Task: estimate the ωB97M-V/SMD//B3LYP-D4 result for HF₂⁻-mediated Ga–N bond scission in the GaN model cluster GaF₂(H₂O)-NHGa(OH)₂(H₂O) in water (3 additional explicit H₂O, etchant at 1 mol L⁻¹, path starting with binding of the new group at the metal center) (remark: this method missed its lab check; includes the metal's uptake of water; the metal may hold too few waters; forms with a further bridge, which can be much lower, were left out).
Answer: ΔE_elec of the reactant complex vs. separated reactants -81.0 kJ/mol, TS1 electronic energy relative to the free reactants (Ga-F bond forms) -66.1 kJ/mol, electronic energy ΔE of intermediate 1 (bond unbroken, new ligand other than H₂O on the metal centre) with respect to the free reactants -119.0 kJ/mol, relative electronic energy of TS2 (Ga–F bond forming, separated reactants = 0) -80.7 kJ/mol, electronic energy of the second reaction intermediate referenced to the free reactants (before bond cleavage, metal bearing a new non-water ligand) -125.5 kJ/mol and E_elec(PC) rel. to isolated reactants -127.2 kJ/mol

Q: What does r2SCAN+rVV10 give for perovskite BaZrO3 with 2 Bi for Ba and 1 Ba vacancy in 8 formula units (lowest arrangement found, stress-free, space group P4mm) (remark: not checked against measurements)?
A: The ECoN(Bi) is 4.1, the maximum displacement of bismuth atoms from their ideal sites is 0.83 Å, the average Zr–ligand bond length is 2.094 Å, the minimum bond length around Zr is 2.008 Å, the ECoN(Zr) is 5.8 and the maximum displacement of zirconium atoms from their ideal sites is 0.15 Å.

Task: estimate the LAK on r2SCAN geometries result for ZnSe (space group F-43m) doped with 6.9×10²⁰ cm⁻³ Cl occupying 3.12% of the Se sublattice (periodic dopants in charge state q = 0, undoped lattice parameters from r2SCAN, w/o SOC) (remark: the same calculation in HSE06 missed its lab check).
Answer: calculated change in the gap between the host-like VBM and CBM on doping -0.038 eV

Task: estimate the r2SCAN on HSE06 geometries result for Li at the Ga position adjacent to Si at the Ga position (Li_Ga–Si_Ga) in wurtzite GaN [P6₃mc, hexagonal] (charge 0, spin 1/2, about Cs symmetry, nucleus: N with 4 Ga at 1.95 Å, 3.0 Å from the atom with the most spin) (remark: in a test radical the isotropic part was over 25% off the all-electron value).
Answer: isotropic ¹⁴N hfcc 4.54 MHz and ¹⁴N anisotropic hyperfine constant b (A∥ = a + 2b) 2.80 MHz

Q: What does DLPNO-CCSD(T)/CBS//B3LYP-D4 plus ωB97M-V/SMD solvation give for Si–N bond cleavage in SiF₃-N(CH₃)₂ (a cluster model of SiCN) by HF in aqueous solution (extra explicit waters: 3, etchant: 1 M, mechanism: associative) (remark: this method missed its lab check; the change with temperature is unreliable; rough, as its top isn't a saddle; ωB97M-V's Si-N barriers are far below those from measured etch rates)?
A: The log10 of the pseudo-first-order Eyring rate constant per bond in s⁻¹ at 80 °C and 1 mol/L etchant is 3.3.

Q: What does PBEsol ΔSCF on r2SCAN+rVV10 geometries give for a surface Zr atom (bonded to 6 O, and to C of the adsorbate; 0.7 Å below the adsorbate-free surface's top heavy atom; one of 2 alike) beside the adsorbed product of the step ZnEt* → Zn* + Et* (earlier: ZnEt2 dissociates at its bond to Et) on bare monoclinic ZrO2(-111) (coverage 0.75 per nm²) (remark: its lab check passed, but had no case like this; the product may have lower forms; less sure for a transition metal in a compound)?
A: The Zr 3d5/2 relative binding energy (substrate line set to zero) is -0.39 eV.

Task: estimate the DD-r2SCAN result for C on Al's site next to a vacancy of O in alpha-Al2O3 [R-3c] (net spin 0 μB at charge +1 and 1 μB at charge 0, in a metastable form at charge 0) (remark: one charge is never the lowest (negative U); from an extrapolated curve; such barriers missed their lab check, and real ones can be far lower).
Answer: classical electron capture barrier at charge +1 from the configuration coordinate diagram 1.37 eV

Q: What does ωB97M-V/SMD//B3LYP-D4 give for the first intermediate in the aqueous cleavage of the Si-Ge bond of SiH(OH)2-GeH3 (a cluster model of SiGe) by NH2O⁻ (3 further explicit waters, etchant at 1 mol/L, associative path; at this point: adduct)?
A: The Si–Ge(leaving group) Wiberg bond index is 0.83, the intrinsic atomic orbital (IAO) charge on the Si center is 1.30 e and the charge of the departing Ge atom in the intrinsic atomic orbital basis is 0.08 e.